DFT results

- dilithium metasilicate (space group Cmc2_1, orthorhombic): DFT (r2SCAN) hole hopping barrier 0.25 eV